Simulation summary

formula, system, method, result, expt.
1T-SnS₂, -1.5% biaxial strain in the (0001) plane, GW (G₀W₀@LDA), computed minimum direct band gap 2.658 eV, "unstrained SnS2 (CdI2 type, P-3m1): smallest direct gap 2.88 eV (single crystal, forbidden direct transitions, optical absorption)"
rutile MgF₂, at 2 GPa, GGA-PBEsol, volumetric strain -1.961 %, -